- Si-terminated (021) surface of C49-TiSi2 containing one As-on-Ti point defect at a depth of 1.3 Å, axes a < c < b, As relaxes off the site: rev-vdW-DF2 (remark: the real surface would probably be partly covered by its own adatoms; metastable, as the impurity lies lower away from the site) signed vertical distance of As above the clean slab's top atoms 0.60 Å, off-center displacement of As 1.93 Å, nearest As–Si separation 2.41 Å, partial charge on As from Bader analysis -0.41 e, largest atomic displacement in the host lattice 0.24 Å